Simulation summary

When the surface reaction cyclo[CH(SiH₂)CHCHCHCH]* -> cyclo[CH(SiH)CHCHCHCH]* + H* on the (131) face of C54 TiSi₂, Si/Ti-terminated, in the a < b < c setting is calculated with optB88-vdW//rev-vdW-DF2 (remark: not checked against measurements; an adsorbate has partly split), the reaction energy with each species adsorbed separately is -0.23 eV.
We ran HSE06 on a Si dangling bond (backed by three C) with N in place of the Si near the interface of nitrided SiO2 on the polar faces of 4H-SiC (interface 1, nitrided SiO₂ against the Si face ((0001)) of 4H-SiC, 0.7 Å into the 4H-SiC) (remark: one site in one model; this method missed its lab check) and found that its isotropic hyperfine coupling constant A_iso of the 14N nucleus with the most spin density, charge state -1 is 58.7 MHz.
When a hydroxyl's O at interstitial H (charge +1) in amorphous mixed oxide of indium, gallium and zinc in the atomic proportions 1:3:2 is calculated with r2SCAN with half a core hole (remark: such values missed their lab check; a learned potential made the glass; some sites include a lasting rearrangement of the glass), the average defect-induced shift in the absorption onset of the O K edge, same atom with and without the defect, for the 4 absorbing sites bonded to 1 In, 1 Ga and 1 Zn is 1.86 eV, the O K-edge XAS onset shift vs. the same atom without the defect (mean of the 3 sites with 1 In and 1 Zn nearest neighbors) is 2.02 eV, the O K-edge XAS onset shift vs. the same atom without the defect (mean of the 5 sites with 1 In and 2 Zn nearest neighbors) is 2.12 eV, the first-moment (centroid) shift ΔE of the O K-edge absorption versus the same atom in the defect-free host, mean for 35 sites is 1.30 eV, the O K-edge XANES centroid shift vs. the same atom without the defect (min of 35 sites) is 0.70 eV and the shift in the centre of gravity of the O K-edge absorption with respect to the same atom in the absence of the defect, maximum across 35 sites is 1.96 eV.
When OH adsorbed on Ir(111) precovered with 2.9 PF3 per nm² (1.03 nm² cell) is calculated with r2SCAN+rVV10//rev-vdW-DF2 (remark: the same calculation in rev-vdW-DF2 missed its lab check on clean surfaces), the formation energy referenced to gas-phase H₂O and H₂ is 0.07 eV and the adsorption energy difference from the bare surface (positive if weaker) is -0.03 eV.
When InGaZnO4 (R3m) with Ce on 11.1% of the Zn sites (1.4×10²¹ cm⁻³) (crystal with Ga and Zn in separate layers, periodic array of neutral dopants, at the undoped r2SCAN lattice, no spin-orbit coupling) is calculated with TASK on r2SCAN geometries (remark: not checked against measurements), the mean energy of the lowest majority-spin Ce f level in the conduction band (above the valence band edge) is 3.91 eV, the bottom of the lowest majority-spin Ce f level in the conduction band (above the valence band edge) is 3.91 eV, the top of the lowest majority-spin Ce f level in the conduction band (above the valence band edge) is 3.91 eV, the filling of the lowest majority-spin Ce f level in the conduction band is 93 % and the share on Ce of the lowest majority-spin Ce f level in the conduction band is 98 %.
When substitutional silver on the aluminum site (Ag_Al) in luzonite Ga₀.₇₅Al₀.₂₅As (alloy with ordered site occupancies) is calculated with DD-RSH-CAM (remark: less sure for a partly filled d or f shell), the acceptor ionization energy (-/0) is 0.47 eV, the (-/0) acceptor level below the conduction band is 1.42 eV, the (2-/-) double acceptor level above the valence band is 0.81 eV and the (2-/-) double acceptor level below the conduction band is 1.08 eV.
We ran HISS on the carbon-sodium pair (C_Si–Naᵢ) in diamond cubic Si (M_tot = 0 μ_B at q = +1, M_tot = 1 μ_B at q = 0) (remark: one charge is never the lowest (negative U); the pair isn't bound at some charges) and found that its mass-weighted structural difference ΔQ = (Σ m_i ΔR_i²)^½ between charge states +1 and 0 is 9.67 amu^½ Å and its peak atomic displacement for the +1/0 charge-state pair is 1.37 Å.
When an In atom (with a share of the trapped electrons; neighbours O at 2.10, 2.16, 2.21 and 2.27 Å; nearest metal Ga at 2.73 Å; 1.8 Å from the defect) at an O vacancy (charge 0; the missing O was bonded to 2 In and 1 Ga; nearest metals Ga at 1.6 Å, In at 1.8 Å, In at 2.5 Å, In at 3.3 Å and In at 3.5 Å) in amorphous mixed oxide of indium, gallium and zinc in the atomic proportions 4:1:1 is calculated with HSE06 on r2SCAN geometries (remark: such values missed their lab check, which had only other elements; a learned potential made the glass), the ¹¹⁵In C_Q is 169 MHz and the electric-field-gradient (EFG) asymmetry η is 0.76.
We ran PBEsol on the band of the bend of CH bonded to two C and Hf (mixed with the C-C stretch of CH bonded to two C and Hf; the highest in wavenumber of 7 such; 2 modes per cell) at the reacting site after the step O-H* + Hf(MeCp)2Me(OMe) → O-Hf(MeCp)Me(OMe)* + MeCpH on α-cristobalite SiO2(101) with 4.9 single silanols per nm² (1.6 nm² cell) (remark: not checked against measurements; the product may have lower forms; rough, from few k-points) and found that its I_IR per cell (in-plane, x + y) is 1.2 km/mol.
We ran DD-PBE0 on HSE06 geometries on the chlorine-magnesium pair (Cl_O–Mg_Zr) in baddeleyite (O₂Zr) (charge 0, spin 1/2, on the O site with 3 Zr at a mean 2.09 Å, about C1 symmetry, nucleus: Cl with 1 Mg at 2.34 Å, 3 Zr at 2.49 to 3.26 Å and 1 O at 2.50 Å, part of the defect, 2.5 Å from the atom with the most spin) (remark: this charge is never the stable one; the isotropic part lacks core polarization) and found that its a_iso(³⁵Cl) is 47.0 MHz and its A_aniso(³⁵Cl) (A∥ = A_iso + 2A_aniso) is 21.2 MHz.
We ran r2SCAN + T-matrix and Boltzmann transport on an arsenic interstitial defect (Asᵢ) in wurtzite BeO (+3 charge state, 1 × 10²⁰ defects per cm³, excluding scattering by free carriers, isotropic average) (remark: this method missed its lab check on dopants that give free carriers; the defect's scattering is probably a little low) and found that its loss of lattice thermal conductivity (LTC) at 300 K is 74 % and its extra thermal resistivity at T = 300 K is 8.2 m K/kW.
When initially clean anatase TiO₂(001) after adsorption of 0.8 HCl/nm² (simulation cell with a 1.28 nm² cross-section parallel to the surface) is calculated with RPBE//r2SCAN+rVV10 (remark: a rebuilt layer, which a real surface needn't reach; the starting surface has a lower form), the ΔE_vac vs. the unmodified surface (referenced to the potential deep in the slab) is 0.53 eV.